Calculated properties

crystal	symmetry	system	functional	work function [eV]
Hf5In	P-62m	(10-10) surface, 18.8 Å film	PBEsol	3.34
HfSe3Te3Zr2	No. 8	two-dimensional crystal, 1 layer	r²SCAN+D3(BJ)	5.00